Computed values

Crystal  Symmetry  Theory  Mean distance from the Pd site to its 10 nearest neighbours [Å]
Co₃PdGe₄  C2/m  r2SCAN meta-GGA  2.606